DFT results

1. half-Heusler YPdSb (space group F-43m), n-type carriers: HSE06 with spin–orbit coupling thermopower at 600 K for a doping level of 1e+18 cm⁻³ -12 μV K⁻¹, thermopower at 600 K for a doping level of 1e+19 cm⁻³ -373 μV K⁻¹, thermopower at 600 K for a doping level of 1e+20 cm⁻³ -263 μV K⁻¹, thermopower at 600 K for a doping level of 1e+21 cm⁻³ -90 μV K⁻¹
2. Na2Mg(SO3)2·2H2O (space group P-1), electrons: HSE06 with spin–orbit coupling thermopower at 600 K for a doping level of 1e+18 cm⁻³ -627 μV K⁻¹, thermopower at 600 K for a doping level of 1e+19 cm⁻³ -429 μV K⁻¹, thermopower at 600 K for a doping level of 1e+20 cm⁻³ -239 μV K⁻¹, thermopower at 600 K for a doping level of 1e+21 cm⁻³ -94 μV K⁻¹
3. TeSe3O (space group P1), free holes: r2SCAN with spin–orbit coupling (remark: The undoped crystal's own electrons and holes change the coefficient by 10 μV/K or more up to 10¹⁸ per cm³ at 900 K, and the second set's often at heavier doping and lower temperature too. Those values hang on the gap, and on giving electrons and holes the same relaxation time. r2SCAN usually makes a gap too narrow. HSE06 gives these bands a gap of 1.97 eV) thermopower at 600 K for a doping level of 1e+18 cm⁻³ 708 μV K⁻¹, thermopower at 600 K for a doping level of 1e+19 cm⁻³ 509 μV K⁻¹, thermopower at 600 K for a doping level of 1e+20 cm⁻³ 313 μV K⁻¹, thermopower at 600 K for a doping level of 1e+21 cm⁻³ 125 μV K⁻¹
4. CaSn2S3 (space group I4/mmm), n-type carriers: r2SCAN with spin–orbit coupling (remark: The undoped crystal's own electrons and holes change the coefficient by 10 μV/K or more up to 10¹⁹ per cm³ at 600 K and up to 10¹⁹ at 900 K, and the second set's often at heavier doping and lower temperature too. Those values, of which some even have their sign reversed, hang on the gap, and on giving electrons and holes the same relaxation time. r2SCAN usually makes a gap too narrow. HSE06 gives these bands a gap of 0.47 eV) thermopower at 600 K for a doping level of 1e+18 cm⁻³ -18 μV K⁻¹, thermopower at 600 K for a doping level of 1e+19 cm⁻³ -299 μV K⁻¹, thermopower at 600 K for a doping level of 1e+20 cm⁻³ -151 μV K⁻¹, thermopower at 600 K for a doping level of 1e+21 cm⁻³ -56 μV K⁻¹
5. La2OTe2 (space group Ibam), n-type carriers: r2SCAN with spin–orbit coupling (remark: The undoped crystal's own electrons and holes change the coefficient by 10 μV/K or more up to 10¹⁸ per cm³ at 600 K and up to 10¹⁹ at 900 K, and the second set's often at heavier doping and lower temperature too. Those values hang on the gap, and on giving electrons and holes the same relaxation time. r2SCAN usually makes a gap too narrow. HSE06 gives these bands a gap of 0.59 eV) thermopower at 600 K for a doping level of 1e+18 cm⁻³ -296 μV K⁻¹, thermopower at 600 K for a doping level of 1e+19 cm⁻³ -274 μV K⁻¹, thermopower at 600 K for a doping level of 1e+20 cm⁻³ -111 μV K⁻¹
6. Ba2AuInO4 (space group P4/mmm), free holes: HSE06 with spin–orbit coupling thermopower at 600 K for a doping level of 1e+18 cm⁻³ 574 μV K⁻¹, thermopower at 600 K for a doping level of 1e+19 cm⁻³ 377 μV K⁻¹, thermopower at 600 K for a doping level of 1e+20 cm⁻³ 192 μV K⁻¹, thermopower at 600 K for a doping level of 1e+21 cm⁻³ 103 μV K⁻¹
7. HfAuIn (space group F-43m), free holes: r2SCAN with spin–orbit coupling (remark: The undoped crystal's own electrons and holes change the coefficient by 10 μV/K or more up to 10¹⁹ per cm³ at 600 K and up to 10²⁰ at 900 K, and the second set's often at heavier doping and lower temperature too. Those values, of which some even have their sign reversed, hang on the gap, and on giving electrons and holes the same relaxation time. HSE06 gives these bands a gap of 0.51 eV) thermopower at 600 K for a doping level of 1e+18 cm⁻³ -123 μV K⁻¹, thermopower at 600 K for a doping level of 1e+19 cm⁻³ 334 μV K⁻¹, thermopower at 600 K for a doping level of 1e+20 cm⁻³ 267 μV K⁻¹, thermopower at 600 K for a doping level of 1e+21 cm⁻³ 99 μV K⁻¹
8. half-Heusler lithium zinc antimonide, n-type carriers: HSE06 with spin–orbit coupling thermopower at 600 K for a doping level of 1e+18 cm⁻³ -598 μV K⁻¹, thermopower at 600 K for a doping level of 1e+19 cm⁻³ -403 μV K⁻¹, thermopower at 600 K for a doping level of 1e+20 cm⁻³ -230 μV K⁻¹, thermopower at 600 K for a doping level of 1e+21 cm⁻³ -119 μV K⁻¹
9. NbBO4 (space group I4_1/amd), n-type carriers: r2SCAN with spin–orbit coupling thermopower at 600 K for a doping level of 1e+18 cm⁻³ -822 μV K⁻¹, thermopower at 600 K for a doping level of 1e+19 cm⁻³ -624 μV K⁻¹, thermopower at 600 K for a doping level of 1e+20 cm⁻³ -426 μV K⁻¹, thermopower at 600 K for a doping level of 1e+21 cm⁻³ -229 μV K⁻¹
10. KZn(BH4)Cl2 (space group P21/m), holes: r2SCAN with spin–orbit coupling (remark: The holes are so heavy that they may hop rather than move in bands, which the calculation assumes) thermopower at 600 K for a doping level of 1e+18 cm⁻³ 761 μV K⁻¹, thermopower at 600 K for a doping level of 1e+19 cm⁻³ 562 μV K⁻¹, thermopower at 600 K for a doping level of 1e+20 cm⁻³ 364 μV K⁻¹, thermopower at 600 K for a doping level of 1e+21 cm⁻³ 160 μV K⁻¹
11. Mg2Cd3Se5 (space group I-4m2), free holes: HSE06 with spin–orbit coupling thermopower at 600 K for a doping level of 1e+18 cm⁻³ 627 μV K⁻¹, thermopower at 600 K for a doping level of 1e+19 cm⁻³ 430 μV K⁻¹, thermopower at 600 K for a doping level of 1e+20 cm⁻³ 242 μV K⁻¹, thermopower at 600 K for a doping level of 1e+21 cm⁻³ 94 μV K⁻¹
12. Y2Si2O7 (space group P21/m), electrons: HSE06 with spin–orbit coupling thermopower at 600 K for a doping level of 1e+18 cm⁻³ -489 μV K⁻¹, thermopower at 600 K for a doping level of 1e+19 cm⁻³ -294 μV K⁻¹, thermopower at 600 K for a doping level of 1e+20 cm⁻³ -122 μV K⁻¹